ZnY2BaO5 in #62 by PBE0 (remark: of the electrons alone, at long wavelengths) → refractive index 1.99, Δn 0.0170